C3Ta2Zr in #71 by r²SCAN+rVV10 → elongation of the equilibrium shape 1, flatness of the equilibrium shape 1.01, mean surface energy of the equilibrium shape 2.02 J/m², formation energy of a 5 nm particle -0.624 eV per atom, sphericity of the equilibrium shape 0.81
ditellurium pentoxide(101) surface in #4 by DFT-r2SCAN → surface energy 0.70 J/m²
Ag3Ni2Pt10Rh3(0001) surface in #164 by DFT-r2SCAN → surface energy 1.21 J/m²
Na2HgTe in Fm-3m, neutral Te vacancy by r²SCAN+rVV10 → change of the net moment by a vacancy 0.00 μB
Cs8Fe8Ge15O48Sn in #1 by r²SCAN+U → bulk modulus 34 GPa
TiV2C2 in Immm by DFT-r2SCAN → shear modulus 149 GPa, Young's modulus 363 GPa
O6TeW in #164 by r²SCAN+U → shear modulus 109 GPa, Young's modulus 245 GPa
Pd2Rh5 in #166 by DFT-PBEsol → net magnetic moment 0.00 μB per atom
Ge2Hf13N12(0001) surface in #166 by DFT-r2SCAN → surface energy 1.07 J/m²
Co2Nb2NiSi3Ti(110) surface in #62, no spin by DFT-r2SCAN → surface energy 2.83 J/m²
Mo2TaTe4(001) surface in #2, slab: large by RPBE → adsorption energy of C by RPBE 0.89 eV, adsorption energy of O by RPBE -0.76 eV, adsorption energy of C less that of O by RPBE 1.65 eV
Ti5N6 in C2/m by DFT-r2SCAN → shear modulus 185 GPa, Young's modulus 446 GPa
Hf4O12Rb4Sn in #164 by DFT-r2SCAN → calculated band gap 4.10 eV
BaLaPt4Y2 in #59 by DFT-r2SCAN → density 10.35 g/cm³, energy above competing phases 34 meV/atom, cohesive energy 5.80 eV/atom, states at Fermi level 0.57 per eV per atom
BaHf6N9Rb in #5 by DFT-r2SCAN → shear modulus 67 GPa, Young's modulus 174 GPa
CoLi2N in #164 by DFT-r2SCAN → volume 10.8 Å³ per atom
O9Si4Sr in #188 by DFT-HSE06 → calculated least direct gap 6.57 eV
Ba4N4V in #2 by the study of doping limits (r²SCAN, against HSE06's band edges) → n-type doping limit below the conduction-band bottom -0.05 eV, p-type doping limit above the valence-band top -0.57 eV
AlNiPt6(111) surface in #123 by DFT-r2SCAN → work function 5.06 eV
GaO32Ti15 in #5 by DFT-r2SCAN → volume 10.2 Å³ per atom
Ge2O6Ti in #15 by DFT-HSE06 → calculated least direct gap 5.27 eV, calculated band gap with spin-orbit coupling 5.21 eV, density 4.14 g/cm³, energy above competing phases 26 meV/atom
V3O6(AsO4) in P-4m2 by r²SCAN+rVV10 → shear modulus 40 GPa, Young's modulus 101 GPa
Cd2Ir3P in #213 by DFT-r2SCAN → net magnetic moment 0.00 μB per atom
MgPdTeO6 in P321 by a fit to the RPA's screening (on r²SCAN's bands) → inverse range of the screening 1.39 Å⁻¹